The La$_{Zr}$ defect in ordered Hf$_{0.5}$Zr$_{0.5}$O$_{2}$ [Cmmm] (1 of 4 replaced) was studied in WC (remark: doubtful), where its calculated largest energy gap near the Fermi level equals 3.846 eV.

The neutral Ti$_{Si}$ defect in TiSiO$_{4}$ (titanium orthosilicate) [Cmmm] (calculated in a cell of 24 atoms) was studied in hybrid DFT (HSE06), where its calculated largest energy gap near the Fermi level equals 2.911 eV and its calculated HOMO-LUMO energy gap ΔE$_{HL}$ equals 2.911 eV.